{"compound": "Cd2HgS3", "space_group": "Cc", "system": "point defect In_Cd, on the 4a site, fractional coordinates 0.5, 0.08, 0.5", "method": "DD-RSH-CAM", "(+/0) defect level above the top of the valence band [eV]": 1.92, "(+/0) defect level below the bottom of the conduction band [eV]": 0.01}
{"compound": "Zn4P6S18", "space_group": "C2/m", "system": "point defect H_i", "method": "r²SCAN+rVV10 with HSE06 band edges", "(+/-) defect level above the top of the valence band [eV]": 1.60, "(+/-) defect level below the bottom of the conduction band [eV]": 1.17}
{"compound": "Mg2HgS3", "space_group": "Fdd2", "system": "Hg on S's site, site 16b at 0.01 0.42 0.88", "method": "DD-RSH-CAM", "remark": "further charges may be stable", "(2+/0) defect level above the top of the valence band [eV]": 2.57, "(2+/0) defect level below the bottom of the conduction band [eV]": 0.92, "(0/2-) defect level above the top of the valence band [eV]": 3.28, "(0/2-) defect level below the bottom of the conduction band [eV]": 0.21}
{"compound": "indium phosphide", "system": "v_P–Se_P complex", "method": "r2SCAN meta-GGA", "remark": "the host may rearrange around Se_P–v_P(0)", "(2+/0) defect level above the top of the valence band [eV]": 0.52}
{"compound": "ScVO4", "space_group": "Cmcm", "system": "interstitial V", "method": "r²SCAN with HSE06 band edges", "(4+/3+) defect level above the top of the valence band [eV]": 2.05, "(4+/3+) defect level below the bottom of the conduction band [eV]": 2.58, "(3+/2+) defect level above the top of the valence band [eV]": 2.31, "(3+/2+) defect level below the bottom of the conduction band [eV]": 2.31, "(2+/+) defect level above the top of the valence band [eV]": 3.45, "(2+/+) defect level below the bottom of the conduction band [eV]": 1.18}
{"compound": "kyawthuite (BiSbO4)", "space_group": "C2/c", "system": "interstitial O", "method": "HSE06 hybrid DFT", "remark": "further charges may be stable", "(4+/+) defect level above the top of the valence band [eV]": 0.45, "(4+/+) defect level below the bottom of the conduction band [eV]": 3.84, "(+/0) defect level above the top of the valence band [eV]": 1.66, "(+/0) defect level below the bottom of the conduction band [eV]": 2.63, "(0/2-) defect level above the top of the valence band [eV]": 2.78, "(0/2-) defect level below the bottom of the conduction band [eV]": 1.51}
{"compound": "2H-molybdenum disulfide", "space_group": "P63/mmc", "system": "point defect Ni_Mo", "method": "HSE06 hybrid DFT", "remark": "The perfect crystal gains by a distortion that a defect or a carrier set off in another calculation, so it is probably unstable at 0 K, and these numbers are for the undistorted form", "(0/-) defect level above the top of the valence band [eV]": 0.53, "(0/-) defect level below the bottom of the conduction band [eV]": 0.82}
{"compound": "barium tungstate", "space_group": "P21/c", "system": "point defect K_Ba, 4e site (0.5, 0.56, 0.85)", "method": "HSE06 hybrid DFT", "remark": "further charges may be stable", "(+/-) defect level above the top of the valence band [eV]": 1.15, "(+/-) defect level below the bottom of the conduction band [eV]": 3.99}
{"compound": "A-type Y2O3", "space_group": "P-3m1", "system": "V on Y's site", "method": "HSE06 hybrid DFT", "(-/3-) defect level above the top of the valence band [eV]": 5.20, "(-/3-) defect level below the bottom of the conduction band [eV]": 0.55}
{"compound": "CuYBaSe3", "space_group": "Cmcm", "system": "point defect v_Ba", "method": "r²SCAN+rVV10 with HSE06 band edges", "remark": "further charges may be stable", "(-/2-) defect level above the top of the valence band [eV]": 0.33, "(-/2-) defect level below the bottom of the conduction band [eV]": 1.45}
{"compound": "rutile GeO2", "space_group": "P42/mnm", "system": "F on O's site", "method": "DD-RSH-CAM", "remark": "further charges may be stable", "(+/0) defect level above the top of the valence band [eV]": 5.18, "(+/0) defect level below the bottom of the conduction band [eV]": 0.02}
{"compound": "rock-salt rubidium hydride", "space_group": "Fm-3m", "system": "point defect v_Rb", "method": "HSE06 hybrid DFT", "(+/-) defect level above the top of the valence band [eV]": 2.06, "(+/-) defect level below the bottom of the conduction band [eV]": 1.85}
{"compound": "HfZr3O8", "space_group": "P1", "system": "interstitial Zr", "method": "HSE06 hybrid DFT", "remark": "further charges may be stable", "(4+/2+) defect level above the top of the valence band [eV]": 3.54, "(4+/2+) defect level below the bottom of the conduction band [eV]": 2.02, "(2+/+) defect level above the top of the valence band [eV]": 3.81, "(2+/+) defect level below the bottom of the conduction band [eV]": 1.75, "(+/0) defect level above the top of the valence band [eV]": 4.08, "(+/0) defect level below the bottom of the conduction band [eV]": 1.48}
{"compound": "hexagonal GaInO3", "system": "point defect H_i", "method": "HSE06 hybrid DFT", "(+/0) defect level above the top of the valence band [eV]": 3.25, "(+/0) defect level below the bottom of the conduction band [eV]": 0.02}
{"compound": "MgNa2Si5O12", "space_group": "P2/c", "system": "point defect Mg_Si, Wyck. 2f, x/a = 0.5, y/b = 0.85, z/c = 0.25", "method": "r²SCAN with HSE06 band edges", "remark": "further charges may be stable", "(-/2-) defect level above the top of the valence band [eV]": 2.47, "(-/2-) defect level below the bottom of the conduction band [eV]": 4.53}
{"compound": "zirconium trisulfide", "space_group": "P21/m", "system": "point defect N_S, 2e site (0.63, 0.25, 0.83)", "method": "HSE06 hybrid DFT", "(2+/+) defect level above the top of the valence band [eV]": 0.17, "(2+/+) defect level below the bottom of the conduction band [eV]": 1.81, "(+/0) defect level above the top of the valence band [eV]": 0.67, "(+/0) defect level below the bottom of the conduction band [eV]": 1.31, "(0/-) defect level above the top of the valence band [eV]": 1.31, "(0/-) defect level below the bottom of the conduction band [eV]": 0.67}
{"compound": "chalcopyrite Ga0.5Al0.5N", "system": "point defect H_i", "method": "DD-RSH-CAM", "(+/-) defect level above the top of the valence band [eV]": 3.49, "(+/-) defect level below the bottom of the conduction band [eV]": 1.38}
{"compound": "Sn2HgMgP4", "space_group": "I-4", "system": "point defect Al_Mg", "method": "HSE06 hybrid DFT", "(+/0) defect level above the top of the valence band [eV]": 1.35, "(+/0) defect level below the bottom of the conduction band [eV]": 0.00}
{"compound": "Ga3AlN4", "space_group": "Pm", "system": "interstitial H", "method": "r²SCAN with HSE06 band edges", "(+/-) defect level above the top of the valence band [eV]": 2.87, "(+/-) defect level below the bottom of the conduction band [eV]": 0.85}
{"compound": "alpha-alumina", "space_group": "R-3c", "system": "H_i–v_Al complex", "method": "r2SCAN meta-GGA", "remark": "the host may rearrange around v_Al–H_i(+1)", "(+/0) defect level above the top of the valence band [eV]": 0.27}
{"compound": "Sr2CuGaO3S", "space_group": "P4/nmm", "system": "O vacancy, site 4f at 0.75 0.25 0.29", "method": "HSE06 hybrid DFT", "remark": "further charges may be stable", "(2+/+) defect level above the top of the valence band [eV]": 1.01, "(2+/+) defect level below the bottom of the conduction band [eV]": 1.06, "(+/0) defect level above the top of the valence band [eV]": 1.01, "(+/0) defect level below the bottom of the conduction band [eV]": 1.05}
{"compound": "CdAl4As4Se", "space_group": "R3m", "system": "F on Se's site", "method": "HSE06 hybrid DFT", "(+/-) defect level above the top of the valence band [eV]": 1.21, "(+/-) defect level below the bottom of the conduction band [eV]": 1.03}
{"compound": "double perovskite lanthanum zinc titanate", "system": "point defect Mg_La", "method": "HSE06 hybrid DFT", "(+/-) defect level above the top of the valence band [eV]": 0.66, "(+/-) defect level below the bottom of the conduction band [eV]": 4.03}
{"compound": "HfScCuS4", "space_group": "Imma", "system": "point defect H_i", "method": "HSE06 hybrid DFT", "(+/0) defect level above the top of the valence band [eV]": 0.90, "(+/0) defect level below the bottom of the conduction band [eV]": 0.00}